Computed values

With r²SCAN, we obtain for SrCaGa4 in Imm2 (remark: metallic, and in good metals electrons carry most of the heat) a bulk-to-shear modulus ratio of 1.36, a longitudinal sound velocity vL of 4.48 km/s, a vt of 2.73 km/s, an average elastic wave velocity vm of 3.01 km/s, a T_Debye of 319 K and a minimum lattice thermal conductivity κ_min of 0.70 W/(m·K).